Task: estimate the r2SCAN+rVV10 on rev-vdW-DF2 geometries result for an ordered monolayer of the alcohol C4H10O (R-OH → RO* + ½ H2, R = butyl) on pristine (111) facet of Ni (grafting density 5.5 molecules/nm², 2 per simulation cell) (remark: not checked against measurements).
Answer: reaction energy per molecule relative to the uncoated surface and gas-phase molecules (negative = favorable) -1.06 eV and surface work function prior to functionalisation 5.02 eV

Task: estimate the optB88-vdW on rev-vdW-DF2 geometries result for an ordered monolayer of the alkene C20H40 (C-H* + R-CH=CH2 → C-CH2CH2R*, R = octadecyl) on diamond(111), with one H on each top C atom (5.21 molecules per nm², 2 per cell) (remark: not checked against measurements).
Answer: reaction energy per molecule relative to the uncoated surface and gas-phase molecules (negative = favorable) -2.45 eV